{"formula": "HfPtS4", "sg": "P2/m, No. 10", "xc": "HSE06", "remark": "doubtful: the cell's symmetry or starting geometry may have kept it from a lower structure", "calculated direct band gap [eV]": 1.842}